Simulation summary

tetragonal LiScCr2O8 (space group #119) | r²SCAN | E_f -2.31 eV per atom
orthorhombic LaNi3Ga (space group #74) | r²SCAN | distance between nearest nickel atoms 2.37 Å | first-neighbor distance r(Ni–Ga) 2.38 Å | first-neighbor distance r(La–Ni) 3.04 Å